Simulation summary

MgBe3S2Te2 (R3m) by PET-OMAD-S (machine-learned potential) (remark: without LO-TO splitting) → maximum zone-center phonon frequency (no LO-TO splitting) 608 cm-1
Fe3Co4Ge (#123), external pressure of 4 GPa by rev-vdW-DF2 → calculated band gap 0.0 eV
W2OF8 (#12) by r2SCAN+rVV10 (remark: doubtful: two programs disagree under rVV10) → length of lattice vector a 5.877 Å
Sc4In2AsTe (#65) by WC → density of states N(E) averaged over approximately EF ± 0.2 eV 0.690 states/eV per atom
AgInSTe (I212121) by HSE06 → V/N 29 Å^3/atom
iron platinum (FePt) (#38) by r2SCAN (remark: without LO-TO splitting) → maximum zone-center phonon frequency (no LO-TO splitting) 235 cm-1
La3ZnAl3Si2 (#189) by PBEsol → bulk modulus B0 76 GPa
Ga3PN2 (#36) by DSH → calculated direct gap Eg,dir 3.103 eV